First-principles data

| Crystal | Symmetry | Case | Functional | Remark | Result |
|---|---|---|---|---|---|
| WMoPtNi | Pmmm | - | HSEsol | - | calculated energy band gap 0.00 eV |
| YLuV₂O₈ | I4̄, No. 82 | - | DFT (r2SCAN) | - | directionally averaged hole effective mass (harmonic mean) 2.172 m_0 |
| barium aluminum tantalate | Fm3̄m, No. 225 | at 4 GPa | DFT (r2SCAN) | without LO-TO splitting | ω_max(Γ) 805 cm^-1 |
| CuAgMnSnSe4 | I-4 | - | DFT (PBEsol) | - | V/N 24.3 Å³ per atom |